{"formula": "MgCu4Te2Se3", "sg": "P1", "xc": "r²SCAN", "remark": "doubtful: it includes the strain energy of another functional's geometry", "ΔE_f [eV atom⁻¹]": -0.31}
{"formula": "Sc3SnTe2", "sg": "Immm", "xc": "N12", "ΔE_f [eV atom⁻¹]": -0.89}